{"formula": "the gas-phase ligand exchange WOF4 + SiH2Cl2 → WOClF3 + SiH2ClF", "xc": "ωB97X-D3(BJ)", "W-Cl distance (new bond in the first product) [Å]": 2.27, "W-Cl Mayer bond order (new bond in the first product)": 1.13, "Hirshfeld charge on the W in the first product [e]": 0.92, "Si-F distance (new bond in the second product) [Å]": 1.59, "Si-F Mayer bond order (new bond in the second product)": 1.11, "Hirshfeld charge on the Si in the second product [e]": 0.44}
{"formula": "the gas-phase ligand exchange WO2Cl2 + SiH3N(CH3)2 → WO2(N(CH3)2)Cl + SiH3Cl", "xc": "ωB97X-D3(BJ)", "W-Cl distance (reacting bond in the first reactant) [Å]": 2.25, "W-Cl Mayer bond order (reacting bond in the first reactant)": 1.09, "Hirshfeld charge on the W in the first reactant [e]": 0.78, "Si-N distance (reacting bond in the second reactant) [Å]": 1.72, "Si-N Mayer bond order (reacting bond in the second reactant)": 1.11, "Hirshfeld charge on the Si in the second reactant [e]": 0.34}